DFT results

| compound | symmetry | case | theory | remark | surface energy [J/m²] |
|---|---|---|---|---|---|
| argutite (GeO2) | - | (110) facet, 15.6 Å thick layer | r2SCAN+rVV10 | doubtful: it includes the strain energy of another functional's geometry | 1.50 |
| ScCdInO4 | R3m | (11-20) surface, 5.2 Å film | DFT-PBE | - | 0.98 |
| orthorhombic ZnHg2SeTe2 | Imm2 | (100) facet, 4.4 Å thick layer | DFT-PBEsol | - | 0.19 |
| tetragonal In3P2As | I4/mmm | (100) facet, 5.9 Å thick layer | DFT (LDA) | doubtful: it includes the strain energy of another functional's geometry | 0.90 |